Co(0001) coating on SnO2-terminated BaSnO3(001)
functional: r2SCAN+rVV10
vertical distance across the interface: 1.87 Å